Task: estimate the r2SCAN+rVV10 result for isopropoxodimethylaluminium adsorbed on clean (0001) facet of Co (0.84 nm² surface unit cell).
Answer: minimum interatomic distance between O of the adsorbed molecule and Co of the substrate surface 1.94 Å, minimum interatomic distance between Al of the adsorbed molecule and Co of the substrate surface 2.67 Å, relative lengthening of the molecule's most elongated Al-O bond upon adsorption 7 % and q_Bader of the adsorbed molecule 0.04 e